Computed values

tetragonal MoZr3C4 [I4/mmm]; DFT (PBEsol) (remark: without LO-TO splitting); highest optical phonon frequency at Γ 635 cm-1
rhombohedral InSc2O [R-3m]; MACE-MPA-0 (machine-learned potential) (remark: without LO-TO splitting); highest optical phonon frequency at Γ 318 cm-1
Cr2SnC [R3m]; DFT (PBEsol) (remark: without LO-TO splitting); highest optical phonon frequency at Γ 663 cm-1
rhombohedral Al3In2P2Sb3 [R3m]; PET-MAD-S 1.6 (machine-learned potential) (remark: without LO-TO splitting); highest optical phonon frequency at Γ 422 cm-1
ZrPd5In [P4/mmm]; DFT (PBEsol) (remark: without LO-TO splitting); highest optical phonon frequency at Γ 215 cm-1
monoclinic Zr2TiS5Se [Cm]; PET-OMat-S+D3(BJ) (machine-learned potential) (remark: without LO-TO splitting); highest optical phonon frequency at Γ 344 cm-1
cubic InNi2Ce [Fm-3m]; SevenNet-0 (machine-learned potential) (remark: without LO-TO splitting); highest optical phonon frequency at Γ 117 cm-1
tetragonal Ru9CrV2 [P4/mmm]; DFT (PBEsol) (remark: without LO-TO splitting); highest optical phonon frequency at Γ 226 cm-1
tetragonal K4Sn4As2BiSb [I4mm]; PET-MAD-S 1.6 (machine-learned potential) (remark: without LO-TO splitting); highest optical phonon frequency at Γ 152 cm-1
triclinic VTaS5 [P-1]; PET-OMAD-S (machine-learned potential) (remark: without LO-TO splitting); highest optical phonon frequency at Γ 442 cm-1
orthorhombic InAl3As3Bi [Amm2]; SevenNet-l3i5 (machine-learned potential) (remark: without LO-TO splitting); highest optical phonon frequency at Γ 319 cm-1
rock-salt yttrium monoarsenide [Fm-3m], keeping the NpAs lattice; HSE06 hybrid DFT (remark: without LO-TO splitting); highest optical phonon frequency at Γ 175 cm-1
cubic Cu7W [Fm-3m]; MACE-MPA-0 (machine-learned potential) (remark: without LO-TO splitting); highest optical phonon frequency at Γ 222 cm-1
monoclinic Ga3Ag2Y2 [C2/m]; PET-OMat-S (machine-learned potential) (remark: without LO-TO splitting); highest optical phonon frequency at Γ 202 cm-1
rhombohedral zinc zirconate (ZnZrO3) [R3c]; DFT (PBEsol) (remark: without LO-TO splitting); highest optical phonon frequency at Γ 728 cm-1
monoclinic YLaNa2S4 [P2/m]; SevenNet-0 (machine-learned potential) (remark: without LO-TO splitting); highest optical phonon frequency at Γ 261 cm-1
orthorhombic Ti5Cu6W [Cmmm]; DFT (PBEsol) (remark: without LO-TO splitting); highest optical phonon frequency at Γ 313 cm-1
orthorhombic AgCuBa4Si6 [Fmm2]; r2SCAN meta-GGA (remark: without LO-TO splitting); highest optical phonon frequency at Γ 408 cm-1
double perovskite strontium iron niobate [I4/m]; MACE-MPA-0 (machine-learned potential) (remark: not the ground state; without LO-TO splitting); highest optical phonon frequency at Γ 745 cm-1
WTi4 [C2/m]; DFT (PBEsol) (remark: without LO-TO splitting); highest optical phonon frequency at Γ 229 cm-1
monoclinic Sn3Si2GeN8 [Cm], P = 2.5 GPa; DFT (PBEsol) (remark: without LO-TO splitting); highest optical phonon frequency at Γ 876 cm-1
tetragonal LaKTe4 [P4/nbm]; DFT (PBEsol) (remark: without LO-TO splitting); highest optical phonon frequency at Γ 172 cm-1
orthorhombic GaCd2CuS4 [Pmn2_1]; PET-OMat-S (machine-learned potential) (remark: without LO-TO splitting); highest optical phonon frequency at Γ 330 cm-1
tetragonal CaSrSe4 [P4/nbm]; DFT (PBEsol) (remark: without LO-TO splitting); highest optical phonon frequency at Γ 261 cm-1
tetragonal Ni2PdRhGe2 [P4mm]; MACE-MPA-0 (machine-learned potential) (remark: without LO-TO splitting); highest optical phonon frequency at Γ 269 cm-1
CuCoSnTe4 [Imma]; PET-OMat-S (machine-learned potential) (remark: without LO-TO splitting); highest optical phonon frequency at Γ 217 cm-1
tetragonal Hf4CO [I4_1md]; SevenNet-0 (machine-learned potential) (remark: without LO-TO splitting); highest optical phonon frequency at Γ 513 cm-1
tetragonal AuNi2Ti [P4/mmm]; DFT (PBEsol) (remark: without LO-TO splitting); highest optical phonon frequency at Γ 235 cm-1
In2AlP2Sb [P-3m1]; optB88-vdW (remark: without LO-TO splitting); highest optical phonon frequency at Γ 253 cm-1
monoclinic C10H16N2O3S4 [C2/c]; HSE06+D3(BJ) (remark: without LO-TO splitting); highest optical phonon frequency at Γ 3385 cm-1
Pt10AlGaAs2 [I4/mmm]; HSEsol (remark: without LO-TO splitting); highest optical phonon frequency at Γ 261 cm-1
rhombohedral strontium zincate (SrZnO2) [R-3m]; MACE-MPA-0 (machine-learned potential) (remark: without LO-TO splitting); highest optical phonon frequency at Γ 726 cm-1